Crystal & Space group & Case & Method & Ionization energy [eV] \\
\hline
defect stannite ZnGa2Se4 & I-42m & (110) surface & r2SCAN+rVV10 & 5.9 \\
K$_{2}$Hf$_{2}$O$_{5}$ & Pnna & (0 1 1)-oriented surface & r²SCAN & 3.4 \\
BaCu$_{2}$O$_{2}$ & I4$_{1}$/amd & (1 0 0)-oriented surface & r²SCAN & 3.4 \\
Mg$_{5}$CdS$_{6}$ & C2/m & (1 0 $\bar{1}$)-oriented surface & r²SCAN & 5.5 \\
sulvanite Cu$_{3}$NbSe$_{4}$ & P$\bar{4}$3m & (1 0 0)-oriented surface & r²SCAN & 4.7 \\
Li$_{4}$Sr$_{3}$Si$_{2}$N$_{6}$ & C2/m & (1 1 $\bar{2}$)-oriented surface & r2SCAN+rVV10 & 2.7 \\
LiSbTe$_{2}$ & R$\bar{3}$m & (10$\bar{1}$4)-oriented surface & r2SCAN+rVV10 & 4.6 \\
Bi$_{3}$SbTe$_{6}$ & R$\bar{3}$m & (0001)-oriented surface & r2SCAN+rVV10 & 5.5 \\
Rb$_{2}$MoO$_{4}$ & C2/m & (0 0 1)-oriented surface & r²SCAN & 6.6 \\
CaAl$_{2}$O$_{4}$ & P2$_{1}$/m & (0 1 0)-oriented surface & r2SCAN+rVV10 & 5.6 \\
Na2ReBr6 & R-3 & (0001) surface & r2SCAN+rVV10 & 6.8 \\
Hf3O3N2 & Cmcm & (110) surface & r²SCAN & 5.6 \\
ordered Cd$_{0.5}$Zn$_{0.5}$Te$_{0.25}$Se$_{0.75}$ & C2 & (3 0 $\bar{1}$)-oriented surface & r²SCAN & 5.8 \\
Na$_{2}$CdGeS$_{4}$ & Pmn2$_{1}$ & (0 1 0)-oriented surface & r²SCAN & 5.2 \\
crednerite CuMnO$_{2}$ & - & (1 0 0)-oriented surface & r2SCAN+U+rVV10 & 5.6 \\
K$_{4}$MgF$_{6}$ & R$\bar{3}$c & (11$\bar{2}$0)-oriented surface & r2SCAN+rVV10 & 6.5 \\